Computed values

We ran r²SCAN on Tl$_{2}$Ge$_{4}$O$_{9}$ [P6$_{3}$/m] and found that its total magnetic moment per atom is 0.0 μB/atom.
We ran r²SCAN+rVV10 on Rb$_{3}$H$_{2}$(OH) [Cmc2$_{1}$] and found that its total magnetic moment per atom is 0.0 μB/atom.
We ran r²SCAN on SrIn$_{4}$ [Imma] and found that its total magnetic moment per atom is 0.0 μB/atom.
When SrP$_{3}$ [C2/m] is calculated with r²SCAN+rVV10, the total magnetic moment per atom is 0.0 μB/atom.
We ran r²SCAN on BaPtSn$_{3}$ [I4mm] and found that its total magnetic moment per atom is 0.0 μB/atom.
We ran r²SCAN+rVV10 on AgGaI$_{4}$ [I-4] and found that its total magnetic moment per atom is 0.0 μB/atom.
When V3AuN [Pm-3m, cubic] is calculated with GGA-PBEsol, the total magnetic moment per atom is 0.0 μB/atom.
We ran GGA-PBE on PaPtP [P-6m2] and found that its total magnetic moment per atom is 0.0 μB/atom.
When YCrB4 [Cmmm] is calculated with r²SCAN, the total magnetic moment per atom is 0.0 μB/atom.
We ran r²SCAN+rVV10 on YSeS [Immm] and found that its total magnetic moment per atom is 0.0 μB/atom.
When BaZnPb3 [Pm-3m] is calculated with r²SCAN, the total magnetic moment per atom is 0.0 μB/atom.
We ran r²SCAN+rVV10 on Tl$_{2}$GeI$_{4}$ [Pbam] and found that its total magnetic moment per atom is 0.0 μB/atom.
When Ac$_{3}$Cu$_{2}$Ge$_{4}$ [C2/m] is calculated with r²SCAN, the total magnetic moment per atom is 0.0 μB/atom.
We ran r²SCAN on VNiPt [Imm2] and found that its total magnetic moment per atom is 0.0 μB/atom.
We ran HSE06+D3 on InAlS$_{3}$ [Cc] and found that its total magnetic moment per atom is 0.0 μB/atom.
We ran r²SCAN on SrNiSb [P-6m2] and found that its total magnetic moment per atom is 0.0 μB/atom.
We ran r²SCAN+rVV10 on Na$_{3}$Li$_{2}$Hg$_{3}$ [P6$_{3}$/mcm] and found that its total magnetic moment per atom is 0.0 μB/atom.
We ran HSE on MoAs$_{2}$Te$_{2}$ [P3m1] and found that its total magnetic moment per atom is 0.0 μB/atom.
We ran r²SCAN on CaCuN [Pnma] and found that its total magnetic moment per atom is 0.0 μB/atom.
When rock-salt KCl [Fm-3m] is calculated with r²SCAN+rVV10, the total magnetic moment per atom is 0.0 μB/atom.
We ran r²SCAN on Zr$_{5}$AlSb$_{3}$ [P6$_{3}$/mcm] and found that its total magnetic moment per atom is 0.0 μB/atom.
When SrAu$_{2}$ [Imma] is calculated with r²SCAN, the total magnetic moment per atom is 0.0 μB/atom.
When Rb3P4F3 [P2/m] is calculated with r²SCAN+rVV10, the total magnetic moment per atom is 0.0 μB/atom.
We ran r²SCAN on MnH3AsO6 [P6_3, hexagonal] (remark: the magnetic order is undecided) and found that its total magnetic moment per atom is 0.0 μB/atom.
We ran r²SCAN on Ti7C [P-3m1] and found that its total magnetic moment per atom is 0.0 μB/atom.
We ran r²SCAN on TlTaWO$_{6}$ [Imma] and found that its total magnetic moment per atom is 0.0 μB/atom.
When Na$_{2}$CdZnF$_{6}$ [P2$_{1}$/c] is calculated with r²SCAN, the total magnetic moment per atom is 0.0 μB/atom.
When HfRe [Pm-3m] is calculated with r²SCAN, the total magnetic moment per atom is 0.0 μB/atom.
We ran r²SCAN on LiTiRhSn [F-43m] and found that its total magnetic moment per atom is 0.0 μB/atom.
We ran r²SCAN on KWSe2 [P-1] and found that its total magnetic moment per atom is 0.0 μB/atom.
We ran r²SCAN on Li$_{2}$BeCl$_{4}$ [R-3] and found that its total magnetic moment per atom is 0.0 μB/atom.
We ran r²SCAN+rVV10 on Tl4(HAsO4)2·H2O [C2] and found that its total magnetic moment per atom is 0.0 μB/atom.